Simulation summary

- the aqueous cleavage of the Si-Ge bond of SiH2(OH)-Ge(SiH3)3 (a cluster model of SiGe) by HF, 3 further explicit waters, etchant at 1 mol/L, associative path: PBE0-D3(BJ)/SMD//B3LYP-D4 (remark: this method missed its lab check; in ωB97M-V/SMD it lies below a neighboring minimum, so is no barrier from that side; the vibrations don't confirm a saddle) Gibbs free energy of TS2 (Si–Ge bond cleavage) relative to the separated reactants at 25 °C 45.8 kJ mol⁻¹